Calculated properties

HSE06 on HSE06+D3(BJ) geometries gives an added F atom (bonded to 2 W at 2.10 to 2.11 Å with an angle of 100°; 2.1 Å into the monolayer WSe2 from the interface) at a Se vacancy with added 2 F (charge -1; spin moment 1 μB; 1.3 Å into the monolayer WSe2 from the interface) in a stack of amorphous HfO2 on single-layer WSe2 (remark: one small model of the interface) a ground-state intrinsic atomic orbital (IAO) charge on the fluorine atom of -0.48 e.